[r²SCAN+U and HSE06] TiNbO4 [C2/m]: strongest infrared line = 473 cm-1, strongest infrared line's intensity = 2289 km/mol, total infrared intensity = 8649 km/mol, highest polar longitudinal frequency = 897 cm-1
[r²SCAN+U and HSE06] SrLaMnSnO6 [P1]: strongest infrared line = 271 cm-1, strongest infrared line's intensity = 898 km/mol, total infrared intensity = 8774 km/mol, highest polar longitudinal frequency = 720 cm-1